Computed values

Q: What does rMS-RPBEl give for LaNiCuAl2 in P4/nmm?
A: The density of states within about 0.2 eV of the Fermi energy is 0.849 states/eV per atom.

Q: What does r²SCAN+SOC give for the (0001) surface plane of Ti₂VMo₂ in R-3m, no. 166 (13.5 Å film)?
A: The density of states within about 0.2 eV of the Fermi energy is 1.175 states/eV per atom.

Q: What does r²SCAN+D3(BJ) give for HfTaSe₂Te₂ in P2/m, no. 10?
A: The density of states within about 0.2 eV of the Fermi energy is 0.421 states/eV per atom.

Task: estimate the DFT-PBEsol result for CaYAuGe in F-43m, no. 216.
Answer: density of states within about 0.2 eV of the Fermi energy 0.337 states/eV per atom and Fermi velocity averaged over the Fermi surface 4.576 10⁵ m/s

Q: What does hybrid DFT (HSE06) give for the (0001) surface plane of Mn₂Bi₃ in R-3c, no. 167 (8.7 Å film)?
A: The density of states within about 0.2 eV of the Fermi energy is 0.469 states/eV per atom, the spin polarization around the Fermi energy is -4.58 % and the largest local magnetic moment (spin contribution) is 4.606 Bohr magnetons.

Task: estimate the vdW-DF-cx result for Mg₂Pd₂In₃ in C2/m, no. 12.
Answer: density of states within about 0.2 eV of the Fermi energy 0.282 states/eV per atom

Task: estimate the DFT-PBEsol result for the (111) surface plane of Y₆Al₂C in Fm-3m, no. 225 (16.6 Å film).
Answer: density of states within about 0.2 eV of the Fermi energy 0.707 states/eV per atom

Task: estimate the DFT (r2SCAN) result for a (110) thin film of W₂IrRh (about 8 Å thick, with Cu for the outermost Rh).
Answer: density of states within about 0.2 eV of the Fermi energy 0.763 states/eV per atom